| compound | symmetry | method | result |
|---|---|---|---|
| Y3Sc2Zn3 | Immm | r²SCAN | electric field gradient V_zz at Sc 2.81 ×10²¹ V/m²; EFG asymmetry parameter η at the Sc site 0.23; magnitude of the Sc quadrupole coupling constant 14.9 MHz; highest pure quadrupole resonance frequency of scandium 3.18 MHz |
| NiSn₂F₆ | P3̄ | r²SCAN+U+rVV10 | C11 86.0 GPa; C12 30.7 GPa; C13 12.2 GPa; C33 37.8 GPa; C44 13.5 GPa; C14 1.4 GPa |
| Mg₃GaN | Pm3̄m | r²SCAN | volume-normalized absorption cross section of a small nanosphere in water (400–700 nm) 35 μm²/μm³; volume-normalized absorption cross section of a small nanosphere in water (700–1350 nm) 4.4 μm²/μm³ |
| CaLaPt₄ | F4̄3m | r²SCAN | ħω_p 4.46 eV; RMS Fermi velocity 4.38 ×10⁵ m/s; ρλ 11.8 ×10⁻¹⁶ Ω m² |
| LiNb₂O₄ | Pnnm | r²SCAN | site-resolved magnetic moment (Nb) 0.04 Bohr magnetons |
| CuInSn4 | C2/c | r²SCAN | minimum Cu–Cu interatomic distance 2.71 angstrom; NN Cu–Sn separation 2.77 angstrom; minimum In–In interatomic distance 3.00 angstrom |
| BaAu₆Sb₄ | P6̄ | r²SCAN | volume 24.4 Å^3/atom |
| Rb5IO6 | C2/m | r²SCAN | electric field gradient V_zz at I -0.49 ×10²¹ V/m²; EFG asymmetry parameter η at the I site 0.48; magnitude of the I quadrupole coupling constant 8.20 MHz; highest pure quadrupole resonance frequency of iodine 2.36 MHz |
| NaGa3O2F6 | P-3m1 | r²SCAN | magnitude of the Ga quadrupole coupling constant 53.6 MHz; highest pure quadrupole resonance frequency of gallium 26.8 MHz; electric field gradient V_zz at O -6.62 ×10²¹ V/m²; EFG asymmetry parameter η at the O site 0.00; magnitude of the O quadrupole coupling constant 4.10 MHz; highest pure quadrupole resonance frequency of oxygen 1.23 MHz |
| VNi₆Rh₂ | C2/m | r²SCAN | electric field gradient V_zz at V 2.09 ×10²¹ V/m²; EFG asymmetry parameter η at the V site 0.16; magnitude of the V quadrupole coupling constant 2.63 MHz; highest pure quadrupole resonance frequency of vanadium 0.562 MHz; electric field gradient V_zz at Rh -4.29 ×10²¹ V/m²; EFG asymmetry parameter η at the Rh site 0.13 |
| PbUF₆ | Fm3̄m | r²SCAN+U | spin splitting between the valence band edges 2.33 eV; width of the fully spin-polarized energy window above the CBM 0.70 eV |
| Cs₂PdBi₂ | Cmcm | r²SCAN+rVV10 | DOS effective mass m_d* of the conduction band 1.1 m₀; N_c at 300 K 2.8e+19 per cm³; energy offset of the second conduction band from the first 0.09 eV; m_h* 1.6 m₀; hole density-of-states effective mass 4.7 m₀; valence-band effective DOS at 300 K 2.6e+20 per cm³ |